{"compound": "Mo3VS3Se5", "space_group": "P3m1", "system": "Te substituting for Se (site 4 of 5), 1 in 15", "method": "rVV10", "density of states within about 0.4 eV of the Fermi level [states/eV per atom]": 0.263, "spin polarisation near the Fermi level [%]": -21.94, "net spin moment of the cell [μB]": 2.365, "largest spin moment on one atom [μB]": 0.749}
{"compound": "rhombohedral Hf2Zr2WC5", "space_group": "R3m, rhombohedral", "system": "Mo incorporated on the Hf sublattice (site 2 of 2), 1 of 6 replaced", "method": "HISS", "remark": "doubtful: the cells may differ in a second way, such as a distortion that only some of them made, so their differences needn't come from the stated change", "density of states within about 0.4 eV of the Fermi level [states/eV per atom]": 0.177}
{"compound": "K3Ta2PbO9", "space_group": "P-3m1", "system": "Rb substituting for K (site 1 of 2), 1 in 6", "method": "PBEsol", "density of states within about 0.4 eV of the Fermi level [states/eV per atom]": 0.466}
{"compound": "Ga5Al3N6As2", "space_group": "P3m1", "method": "PBEsol", "density of states within about 0.4 eV of the Fermi level [states/eV per atom]": 0.151}
{"compound": "tetragonal Mg4AuCu", "space_group": "I422, tetragonal", "system": "Ag incorporated on the Cu sublattice, 1 of 4 replaced", "method": "r2SCAN", "density of states within about 0.4 eV of the Fermi level [states/eV per atom]": 0.335}
{"compound": "LaAg2Al2", "space_group": "I4/mmm", "system": "Pb substituting for Ag, 1 in 10", "method": "r2SCAN+SOC", "density of states within about 0.4 eV of the Fermi level [states/eV per atom]": 0.490}
{"compound": "hexagonal NbMo3S4Se4", "space_group": "P-6m2, hexagonal", "system": "As incorporated on the Se sublattice (next to 3 Nb), 1 of 16 replaced", "method": "r2SCAN+D3(BJ)", "density of states within about 0.4 eV of the Fermi level [states/eV per atom]": 0.220}
{"compound": "Ni31Si12", "space_group": "P321", "system": "neutral Ni vacancy (site 2 of 8), 43-atom cell", "method": "MVS", "density of states within about 0.4 eV of the Fermi level [states/eV per atom]": 0.654}